Simulation summary

Q: What does B3LYP give for RbMgCrCl6 (P312) (spins alternating (10-11) planes)?
A: The highest spin moment of any atom is 2.914 Bohr magnetons.

Task: estimate the vdW-DF-C09 result for Nb2WCo5Ni4 (Pmm2, No. 25) (remark: doubtful).
Answer: highest spin moment of any atom 0.001 Bohr magnetons

Q: What does HSE06 give for TlNiRhCl6 (P-31m, No. 162)?
A: The highest spin moment of any atom is 1.640 Bohr magnetons.

Task: estimate the r2SCAN50 result for MnZnF4 (Pnc2) (remark: not the ground state).
Answer: highest spin moment of any atom 4.488 Bohr magnetons and E − E(P-1) -1.28 meV/atom

Task: estimate the HSE06+D3 result for OsHBr2Cl4 (C2/m, No. 12) ((100) in-plane biaxial strain of -3%, no out-of-plane cell relaxation).
Answer: highest spin moment of any atom 2.084 Bohr magnetons, energy difference ΔE with respect to the unstrained lattice 4.419 meV/atom and average in-plane normal stress (+ tensile, − compressive) -0.839 GPa

Task: estimate the mBEEF result for Ag2Cu2O3 (I4_1/amd, No. 141) (remark: doubtful).
Answer: highest spin moment of any atom 0.631 Bohr magnetons

Task: estimate the r2SCAN+rVV10 result for Ag4Fe2Sn2Se7S (Pm, No. 6) (under an applied pressure of 2 GPa).
Answer: highest spin moment of any atom 3.349 Bohr magnetons

Q: What does r2SCANh give for BaCaMnO4 (I4mm) (+0.5% uniaxial strain along [001])?
A: The highest spin moment of any atom is 2.644 Bohr magnetons.

Q: What does r2SCAN-L give for silver iron oxide (AgFeO2) (P6_3/mmc, No. 194) (UUDD spin arrangement)?
A: The highest spin moment of any atom is 0.991 Bohr magnetons and the ΔE vs. the FM-start solution is 4.127 meV per Fe atom.

Task: estimate the r2SCAN result for EuFCl (P4/nmm, No. 129) (uniaxial strain ∥ [001]: +1%).
Answer: highest spin moment of any atom 6.598 Bohr magnetons, energy difference ΔE with respect to the unstrained lattice 0.199 meV/atom and tension-positive uniaxial stress 0.526 GPa

Task: estimate the HSE06 result for Ca2RuCuO6 (R3) (on the lattice of Ca2RuAgO6) (remark: doubtful).
Answer: highest spin moment of any atom 1.215 Bohr magnetons

Q: What does r2SCAN give for GdOCl (P4/nmm) (-1.5% uniaxial strain along [001])?
A: The highest spin moment of any atom is 6.754 Bohr magnetons, the energy difference ΔE with respect to the unstrained lattice is 0.837 meV/atom and the tension-positive uniaxial stress is -0.904 GPa.

Q: What does r2SCAN+D3(BJ) give for 1T-Gd2CCl2?
A: The highest spin moment of any atom is 6.785 Bohr magnetons.

Q: What does B1WC give for MoClI3 (P63mc)?
A: The highest spin moment of any atom is 1.563 Bohr magnetons.

Q: What does r2SCAN give for BiVF6 (R-3) (on the lattice of BiCrF6) (remark: doubtful: it relaxed to a cell whose proportions differ from the given one's by over 8%)?
A: The highest spin moment of any atom is 1.854 Bohr magnetons.

Q: What does PBE0-1/3 give for Cu4CoSi2S7 (C2, No. 5) (remark: not the ground state)?
A: The highest spin moment of any atom is 2.636 Bohr magnetons.